With HSE06-D3(BJ)//r2SCAN+rVV10, we obtain for the etch step *Hf + *OH + HF(g) + HF(g) → *Hf-F + HF(g) + H2O(g) (HF turning OH into H2O, with a second HF as the proton's relay) on hydroxylated m-HfO2 (001) surface, bridging OH density 7.6 nm⁻² (1.06 nm² surface cell) (remark: not checked against measurements; a better way to the gas may need less; no saddle was found; the barrier from the intact adsorbed state is unknown) an overall barrier (largest rise from any state to a later one, desorption included) of 1.83 eV.
Calculations on an O atom (bonded to 4 Zn at 1.95 to 2.02 Å) in amorphous phase of In-Ga-Zn-O with 1:3:6 cation stoichiometry (defect-free quenched configuration #5) with r²SCAN (remark: such values missed their lab check; a learned potential made the glass) yield a quadrupole coupling C_Q of ¹⁷O of -0.95 MHz and a field-gradient asymmetry η of 0.31.
With LC-ωPBE-D3(BJ)/SMD//B3LYP-D4, we obtain for Ga–P oxidation by Br2(aq) in GaP modeled as the Ga(OH)2(H2O)-PH2 cluster (3 additional explicit water molecules, 1 M etchant, stepwise oxidation) (remark: this method missed its lab check; includes the metal's uptake of water; the metal may hold too few waters) a Gibbs energy of the intermediate relative to the separated reactants (with the bond whole and no new group other than water on the metal after the oxidant has split, 25 °C) of -163.4 kJ/mol.
Calculations on gaseous MoCl5(py)⁻ (triplet, anion of: pentachloro(pyridine)molybdenum) with ωB97X-D3(BJ) yield a largest Cl-Mo-N angle of 180 degrees.
Calculations on a defect pair of a vacancy on the W sublattice and H at an interstitial site in 2H-WSe2 (2H polytype, at the measured lattice, charge -2, Cs but nearly C2v symmetry, atom: the defect's H, with 2 W as neighbours) with r²SCAN yield a bond angle W-H-W of 118 degrees.
Calculations on RuO(C6H6)* → Ru(C6H6)* + O* on Ru(0001) with harmonic transition-state theory on RPBE//rev-vdW-DF2 (remark: an adsorbate's ring lies on the surface, and has nearly left its metal) yield a log10 of the forward rate constant in s⁻¹ (200 °C) of 13.0, a log10 of the forward rate constant in s⁻¹ (300 °C) of 13.1 and a log10 of the forward rate constant in s⁻¹ (400 °C) of 13.1.
With PBE0-D3(BJ)/SMD//B3LYP-D4, we obtain for Sn-N scission by HCl at an oxidized Sn nitride surface (aqueous, cluster model SnF3-NHSn(OH)3) (pathway with the new ligand coordinating to the metal first, 3 additional explicit waters, preformed etchant complex at 1 mol/L) (remark: this method missed its lab check; rough, as its top isn't a saddle; the metal has fewer neighbors than in many solids, so may react far more easily than its film; the metal may hold too few waters; ωB97M-V's barriers on metals are below measured ones; forms with a further bridge, which can be much lower, were left out) a Gibbs energy barrier at 25 °C (largest rise from the reactants or any minimum reached first) of 90.2 kJ/mol and a log10 of the Eyring rate per bond in s⁻¹ (25 °C, 1 mol/L of preassociated etchant) of -3.0.
Calculations on Ru3/4H-SiC(0001):H (one H on each top-layer Si) (lowest-energy isomer located, incl. any surface reaction) with r2SCAN+rVV10 (remark: this method missed its lab check; it reacts with the surface, and a lower structure may well be missing) yield a binding energy per atom against isolated adatoms (positive if bound) of 0.65 eV.
Calculations on Mo at the Rh/TiN coincidence phase boundary with (111) planes facing each other and N-terminated TiN (solute replacing the most open Rh atom, one per 1.00 nm², 16:13 surface-cell coincidence, 13.9° rotation, strain on TiN -0.4% and -0.4%) with r²SCAN (remark: not checked against measurements; an idealized interface, with no sites tried inside the TiN) yield a segregation energy from a substitutional site in bulk Rh (negative if bound) of -0.10 eV.
With r2SCAN+rVV10, we obtain for the etch step (*Si)2SiBr2 → the surface without it + SiBr2(g) (SiBr2 leaving; once the site has reacted with 1 HBr) on dimerized Si(100)-(2×1) with one terminal Si-H bond per dimer atom (1.18 nm² surface cell) (remark: the saddle covers only part of the step) a zero-point correction to the activation barrier of -0.04 eV.
With HSE06 on r2SCAN+rVV10 geometries, we obtain for Si/C co-doped AlN (4.17% Si on metal sites, 4.17% C on anion sites) constrained to the flat-layered hexagonal geometry (zero stress, one Al46Si2C2N46 special quasirandom structure (SQS)) (remark: this method missed its lab check) a calculated band gap (counting any defect levels) of 4.50 eV.
With r2SCAN-D4//ωB97X-D3(BJ), we obtain for the reactant complex of the gas-phase abstraction Ru(MeCp)2 + OH → Ru(cyclo[C(CH2)CHCHCHCH])(MeCp) + H2O (multiplicity = 2) (remark: not checked against measurements) an enthalpy at 298 K relative to the separated reactants of -23.1 kJ/mol.
Calculations on an In atom (bonded to 5 O; 3.70 Å from the defect) at an O vacancy holding one H (charge +1; as H on metal; the missing O was bonded to 2 In and 2 Zn; nearest metals Zn at 1.9 Å, Zn at 1.9 Å, In at 2.1 Å, In at 2.5 Å and Zn at 3.7 Å) in amorphous phase of In-Ga-Zn-O with 3:1:1 cation stoichiometry with r²SCAN (remark: not checked against measurements; a learned potential made the glass; without the cell's charged background, about 0.2 eV higher per unit of positive charge; with the core hole its sign may differ) yield an initial-state In 1s binding-energy shift (relative to its element's mean in the defect-free film) of -0.09 eV and an initial-state In 1s binding-energy shift (relative to the same atom without the defect) of 0.05 eV.
Calculations on Ar at an interstitial site in sinoite (Si2ON2) (using elemental reference phases for the atomic chemical potentials) with HSE (remark: a lower state may be missing; not checked against measurements) yield a most stable charge with Fermi level in mid gap of 0.00 e.
Calculations on the aqueous cleavage of the Si-O bond of Si(CH3)2-O in the ring Si(CH3)2O(SiH2O)2 (a cluster model of a low-k organosilicate) by HF with H3O⁺ (3 further explicit waters, etchant at 1 mol/L, its parts already together, direct path with no adduct) with r2SCAN-D4/SMD//B3LYP-D4 (remark: this method missed its lab check) yield a Gibbs energy barrier at 25 °C (largest rise from the reactants or any minimum reached first) of 83.5 kJ/mol and a log10 of the Eyring rate per bond in s⁻¹ (25 °C, 1 mol/L of preassociated etchant) of -1.8.
Calculations on a Zn atom (bonded to 4 O; 2.87 Å from the defect) at an O vacancy holding two H (charge 0; as two H on metals; the missing O was bonded to 4 Zn; nearest metals Zn at 1.6 Å, Zn at 2.1 Å, Zn at 2.1 Å, Zn at 2.7 Å and Zn at 3.5 Å) in amorphous Ga-Zn oxide (Ga:Zn = 1:5) with r²SCAN (remark: such values missed their lab check; a learned potential made the glass; includes a lasting rearrangement of the glass) yield a quadrupole coupling C_Q of ⁶⁷Zn of 17.2 MHz and a field-gradient asymmetry η of 0.45.
With a mean-field microkinetic model on r2SCAN+rVV10//rev-vdW-DF2 (worse than guessing on published processes), we obtain for ZrBr4/Al(CH3)2Cl/H2 thermal ALD of ZrAl3 on Al-terminated D0₂₃ ZrAl3(110) (doses: 10 Pa for 2 s then 100 Pa for 10 s then 100 Pa for 10 s, with 5 s purges) (remark: this model missed its lab check; saturation is unsure, as dense layers rebuild the surface; no growth of ZrAl3, with solid ZrC favoured; that may be false, as this functional puts deposition too far uphill) a net Al growth per cycle (100 °C) of 0.00 atoms/nm², a net Zr growth per cycle (100 °C) of 0.0085 atoms/nm², a net Al growth per cycle (200 °C) of 0.00 atoms/nm² and a net Zr growth per cycle (200 °C) of 0.00 atoms/nm².
With r2SCAN+rVV10, we obtain for a free-standing (101) film of 6 cation layers cut from tetragonal (P42/nmc) Hf0.5Zr0.5O2 (indexed on a 3.6 × 3.6 × 5.2 Å cell, Hf and Zr in alternate planes, with 2 H2O taken up on each face, doped with 1 Ge for Hf per 45 Å² cell, dopants in the second cation layer at the face with the higher vacuum level before doping) (remark: not checked against measurements; sensitive to the arrangement of H) a change on doping in the vacuum-level step (face with the higher vacuum level before doping minus face with the lower vacuum level before doping) of -0.05 eV.
Calculations on a C dopant on an O site in α-Al2O3 (N↑ − N↓ equivalent to 2 μB at q = 0 and 1 μB at q = -1) with HSE yield a mass-weighted displacement ΔQ between the charge states (0/-1) of 1.50 amu^½ Å and a largest displacement of an atom between the charge states (0/-1) of 0.11 Å.
With B2GP-PLYP-D3(BJ)//ωB97X-D3(BJ), we obtain for the gas-phase ion-pair formation e⁻ + CoCp(CO)(CNMe) → CoCp(CNMe)⁻ + CO⁺ + e⁻ (CNMe: methyl isocyanide) (remark: not checked against measurements; the double hybrid and the other functionals disagree) a thermochemical threshold energy at 0 K of 16.10 eV.
With r²SCAN, we obtain for a La dopant on a Zn site in ordered Mg0.25Zn0.75Se (space group P-43m) (chemically ordered alloy) a Bader charge of the La atom (defect charge +1) of 1.85 e.
With r²SCAN, we obtain for a Ge dopant on a La site in A-type La2O3 (defect charge of -3) a Bader charge of La (one atom 3.5 Å from the defect's centre, the lower in value of 2 sorts there) of 2.02 e, a Bader charge of La (one atom 3.5 Å from the defect's centre, the higher in value of 2 sorts there) of 2.08 e, a Bader charge of La (mean over 3 atoms 3.6 Å from the defect's centre, the lower in value of 2 sorts there) of 2.02 e, a Bader charge of La (one atom 3.6 Å from the defect's centre, the higher in value of 2 sorts there) of 2.08 e, a Bader charge of O (one atom 3.7 Å from the defect's centre) of -1.38 e and a Bader charge of La (one atom 4.0 Å from the defect's centre) of 2.10 e.
With PBEsol on HSE06 geometries, we obtain for a Ge dopant on a P site in GaP (charge 0, spin 1/2, about C1 symmetry, nucleus: P with 4 Ga at 2.36 to 2.39 Å, 3.8 Å from the atom with the most spin) (remark: sensitive to the k-mesh) a net spin on the atom (in its Voronoi cell) of 0.047 electrons.
With RPBE, we obtain for Cl diffusion in bulk Ir (remark: the same calculation in r2SCAN missed its lab check) a migration barrier of the pair of substitutional Cl and a vacancy on Ir sites of 2.98 eV.
With r2SCAN with HSE06 band edges, we obtain for an Au dopant on a Hf site in HfSiO4 (space group I41/amd) (remark: spin-orbit coupling matters here, and is left out; less sure for a partly filled d or f shell; the host's gap may be too narrow) a transition level above valence band (-2/-3) of 4.91 eV and a transition level below conduction band (-2/-3) of 2.33 eV.
Calculations on an Os dopant on a Sn site in rutile SnO2 (space group P42/mnm) (N↑ − N↓ equivalent to 1 μB at q = +3 and 0 μB at q = +2) with DD-r2SCAN + one-dimensional multiphonon theory with HSE06 coupling (remark: a lower electronic state was found; the repulsion is overstated; such values missed their lab check badly, and real capture can be far faster) yield a direct multiphonon capture cross-section at 300 K (hole capture at charge +2) of 3.4e-23 cm².
With RPBE//rev-vdW-DF2, we obtain for Al(N(CH3)2)F2 adsorbed on Al/Ru-terminated RuAl(110) (remark: the same calculation in rev-vdW-DF2 missed its lab check on binding energies) a harmonic free energy of adsorption at 10 Pa (200 °C) of 0.32 eV, a harmonic free energy of adsorption at 10 Pa (300 °C) of 0.60 eV and a harmonic free energy of adsorption at 10 Pa (400 °C) of 0.88 eV.
With GGA-PBEsol, we obtain for the band of the Ge-P stretch of PH2 bonded to Ge (one mode per cell) at the reacting site after the step PH3(g) → PH2* + H* (at two bonded surface atoms (bare Ge and bare Ge)) on Ge(110) slab with H atoms on the remaining surface sites (cell area 1.4 nm²) (remark: not checked against measurements; another conformer than in r2SCAN+rVV10; the product may have lower forms) an infrared intensity (per cell, field normal to the surface) of 0.9 km/mol.
With RPBE//rev-vdW-DF2, we obtain for CHCHC* dissociating to CHC* + CH* on Al/Cu-terminated θ-CuAl2 (101) (remark: not checked against measurements) a reaction energy (each species adsorbed separately) of 1.13 eV.
With r2SCAN on geometries relaxed in each spin, we obtain for gaseous Cr(C5H7O3)3 (C5H7O3 has SMILES COC(=O)C=C(C)[O-]) (from the crystalline phase in P-1 with Z_prim = 2, hypothetical structure borrowing the Al analogue's packing) an energy of the S = 1/2 state relative to the S = 3/2 state of 109 kJ/mol.
Calculations on a Si dangling bond with three N back-bonds plus an added H atom near the interface between Si3N4 and GaN(1-100) (at a depth of 4.5 Å in amorphous Si3N4 from interface 1) with HSE (remark: one site in one model; shallow levels aren't counted; a lower structure may be missing) yield a stable charge with the Fermi level at the VBM of GaN of 2 e and a stable charge with the Fermi level at the CBM of GaN of 0.00 e.
Calculations on gaseous La(OMe)3 (name: trimethoxolanthanum) with G0W0@ωB97X-D3(BJ)//ωB97X-D3(BJ) (remark: not checked against measurements) yield a binding energy of occupied level 7 (counted from the highest, with levels of like energy grouped) of 20.7 eV, a binding energy of occupied level 8 (counted from the highest, with levels of like energy grouped) of 21.1 eV, a binding energy of occupied level 9 (counted from the highest, with levels of like energy grouped) of 24.9 eV, a binding energy of occupied level 10 (counted from the highest, with levels of like energy grouped) of 25.4 eV and a binding energy of occupied level 11 (counted from the highest, with levels of like energy grouped) of 29.5 eV.